Simulation summary

Calculations on a Si atom (bonded to 2 H and 2 N, and to 4 Mo of the surface) of intact adsorbed SiH2(NEt2)2 on bare Mo(110) slab (coverage = 0.65/nm2) with RPBE ΔSCF on r2SCAN+rVV10 geometries (remark: not checked against measurements; at best metastable, as a reacted form is lower) yield a core-level Si 2p3/2 binding-energy shift (relative to Si bonded to 2 H and 2 N in gaseous SiH2(NEt2)2, after adding the adsorbate-free surface's work function) of -0.89 eV.